Simulation summary

DD-r2SCANH predicts that AlNbO4 [F-43m] (at 4 GPa) has a calculated VBM–CBM gap of 9.28 eV.